- kesterite-type Cu2ZnSnSe4: optPBE-vdW calculated largest gap near EF 0.405 eV, calculated E_gap (HOMO-LUMO) 0.039 eV; vs observed: band gap 1.0 eV (direct)